Computed values

LiY5Al3 (P63/mcm) | r2SCAN | formation enthalpy: -0.31 eV/atom
Al16Hf6GeSiO40 (Pmm2) | r²SCAN0 | formation enthalpy: -3.33 eV/atom
CoNi12Ga2Sb (P4/mmm) | r2SCAN | formation enthalpy: -0.16 eV/atom
BaNi2(AsO4)2 (R-3) | r2SCAN | formation enthalpy: -1.75 eV/atom